First-principles data

orthorhombic SrFeCuAs2 [#66], double counting: fixed, bands: r2scan, kelvin: 600, wavelength: 5000 by r2SCAN+DMFT at 600 K with no U on the anions and a fixed double counting → computed paramagnetic-state gap in the dynamical mean-field theory calculation of optical properties 0.0 eV, DMFT reflectance at 5000 nm 77 %, DMFT absorption coefficient at 5000 nm 18.8 per μm, ∫σ_DMFT(ω)dω/∫σ_band(ω)dω for ħω below 0.5 eV 106 %, solar absorptance αs of a planar surface (DMFT) 53 %, daylight transmittance of a 10 nm film of the metal from dynamical mean-field theory 41 %
orthorhombic ZnSb2 (301) [#33] by DFT-r2SCAN (remark: may be polar) → E_surf 0.46 J/m2
tetragonal zircon BiVO4 (310) [#141] by r2SCAN+rVV10 → E_surf 0.62 J/m2
cubic Mg4As2Te (110) [#227] by DFT-r2SCAN → E_surf 0.78 J/m2